potassium aluminium molybdate (KAlMo$_2$O$_8$) (P$\bar{3}$m1, trigonal), (10$\bar{1}$0)-oriented surface, film 4.9 angstroms in thickness / HSE06@PBE / ionisation energy: 7.46 eV
GeSiN$_2$O (010) surface (Cc, monoclinic), film 8.4 angstroms in thickness / PBE+D3(BJ) / ionisation energy: 6.62 eV
ordered In$_{0.25}$Ga$_{0.75}$Sb (11$\bar{2}$0) surface (R3m, rhombohedral), film 6.7 angstroms in thickness / DFT (LDA) / ionisation energy: 4.73 eV
cesium silicofluoride (Cs$_2$SiF$_6$) (Fm$\bar{3}$m, cubic), (110)-oriented surface, film 9.4 angstroms in thickness / r²SCAN+rVV10 / ionisation energy: 8.26 eV
In$_2$MoO$_6$ (indium molybdenum oxide) (P4$_2$/mnm, tetragonal), (001)-oriented surface, film 4.8 angstroms in thickness / DFT-PBEsol / ionisation energy: 5.00 eV
boron nitride (BN) (P$\bar{6}$m2, hexagonal), 2D slab, 1 layer thick / DFT-r2SCAN / ionisation energy: 6.05 eV
Si2CGe (Pmn21), (100) surface, 6.6 Å film / PBE+D3(BJ) / ionisation energy: 4.83 eV
Bi$_4$Sb$_2$Te$_9$, $\mathrm{Bi_{Sb}}^{×}$ center in a sheet, cell size N$_{atoms}$ = 30 / DFT-HSE06 / ionisation energy: 5.59 eV